Compound & Space group & Functional & Result \\
\hline
GaAlNP & Pmm2 & DFT-PBEsol & a-axis lattice constant 3.487 Å; lattice constant b 3.530 Å; c 4.896 Å; density ρ 3.904 g/cm^3; average distance from each atom to its closest neighbor 2.063 Å \\
Ti$_4$CN$_3$ & Cmmm & DFT-r2SCAN & a-axis lattice constant 6.033 Å; lattice constant b 8.526 Å; c 3.010 Å; density ρ 5.266 g/cm^3; average distance from each atom to its closest neighbor 2.121 Å; min. Ti–1NN distance 2.108 Å \\
BeZn$_3$S$_3$Se & P3m1 & HSEsol & calculated smallest valence-to-conduction band gap at the same k-point 3.076 eV \\
SbB$_2$N$_3$ & P6$_3$/mmc & rev-vdW-DF2 & ΔE$_f$ 0.51 eV/atom \\